Calculated properties

harmonic transition-state theory on r2SCAN+rVV10//rev-vdW-DF2 predicts that the reaction acac* + HI* → Hacac* + I* on Ru(0001) (Hacac: acetylacetone (enol), acac: acetylacetonate) (remark: the same calculation in rev-vdW-DF2 missed its lab check on barriers; a lower minimum lies just before the saddle) has a log10 of the forward rate constant in s⁻¹ (200 °C, per site at unit coverages) of 13.0, a log10 of the forward rate constant in s⁻¹ (300 °C, per site at unit coverages) of 12.9 and a log10 of the forward rate constant in s⁻¹ (400 °C, per site at unit coverages) of 12.7.